Computed values

Crystal  Symmetry  System  Theory  Result
PdMn2Zr3  P4/mmm, no. 123  -  r²SCAN  V/N 16.9 Å³/atom
Ge5Te6  R-3m, no. 166  +1% biaxial strain in the (0001) plane  rev-vdW-DF2  theoretical band gap E_g 0.00 eV